{"formula": "SbTe2", "sg": "C2/m", "xc": "HSE06 hybrid DFT", "computed E_g [eV]": 0.6}
{"formula": "TaAcO4", "sg": "Pca2_1", "xc": "HSE06 hybrid DFT", "computed E_g [eV]": 5.0}
{"formula": "AlTc2Ti", "sg": "Fm-3m", "xc": "r2SCAN meta-GGA", "computed E_g [eV]": 0.0}
{"formula": "Al3In2Sb5", "sg": "I-4m2", "xc": "HSE06 hybrid DFT", "computed E_g [eV]": 1.4}
{"formula": "In2HgTe4", "sg": "P-42m", "xc": "G0W0 with spin-orbit coupling", "computed E_g [eV]": 1.3, "experiment": "In2HgTe4 (defect chalcopyrite, I-4): band gap 0.86 eV (298 K, structure assignment uncertain)"}
{"formula": "Ni5Zr3YSb5", "sg": "P1", "xc": "HSE06 hybrid DFT", "computed E_g [eV]": 0.7}
{"formula": "Ta5Zn2Li6Sb5O30", "sg": "P1", "xc": "r2SCAN meta-GGA", "computed E_g [eV]": 3.7}
{"formula": "GaSb3O6", "sg": "P2_1", "xc": "HSE06 hybrid DFT", "computed E_g [eV]": 3.3}
{"formula": "GaIn3Se3", "sg": "Pnnm", "xc": "HSE06 hybrid DFT", "computed E_g [eV]": 0.9}
{"formula": "lanthanum disilicide", "sg": "P4_2/mmc", "xc": "r2SCAN meta-GGA", "computed E_g [eV]": 0.0, "experiment": "LaSi2 (C_c): band gap 0 eV (a metal, no gap)"}
{"formula": "Be3GePN5", "sg": "P2_1", "xc": "evGW0", "computed E_g [eV]": 7.3}
{"formula": "AlBe3PSe3", "sg": "Pmn2_1", "xc": "HSE06 hybrid DFT", "computed E_g [eV]": 2.5}
{"formula": "Sn3Cd2Cu13", "sg": "I-4m2", "xc": "r2SCAN meta-GGA", "computed E_g [eV]": 0.0}
{"formula": "Ca3Ga2Si3O12", "sg": "Ia-3d", "xc": "DD-r2SCANH with spin-orbit coupling", "computed E_g [eV]": 8.2}
{"formula": "Pd2Se2S", "sg": "Pmmn", "xc": "r2SCAN+rVV10", "computed E_g [eV]": 0.1}
{"formula": "CdCu2P8", "sg": "C2/c", "xc": "HSE06 hybrid DFT", "computed E_g [eV]": 0.0}